First-principles data

According to DFT (PBE), the neutral aluminum vacancy (site 4 of 4) in Ti$_{2}$NbAl$_{9}$ [#2] (supercell size: 24 atoms, reference: pure elements) (remark: doubtful: it relaxed to a cell whose proportions differ from the given one's by over 8%) has a formation enthalpy of 2.4 eV.
According to DFT (PBE), a neutral W-on-Se antisite in WMoSe2S2 [P-6m2] (24-atom cell) has a total magnetization of the cell of 2 μB and a largest atomic spin magnetic moment of 1.339 μB.
At the RPBE level, a (110)-oriented TiSnS$_{4}$ surface [#74] (t$_{film}$ = 7.5 Å) shows an E$_{vac}$ − E$_{VBM}$ of 6.0 eV.
According to PET-MAD-S 1.6 (machine-learned potential), α-silver difluoride (remark: doubtful: it includes the strain energy of another functional's geometry) has a ΔE$_{f}$ of -1.3 eV atom⁻¹. Measurements on it find a formation enthalpy of -354 kJ/mol (298.15 K).